According to PET-OMat-S (machine-learned potential), Sr3YAl8 in P3m1 has a softest optical mode frequency at q = 0 (negative if unstable) of 92.96 1/cm.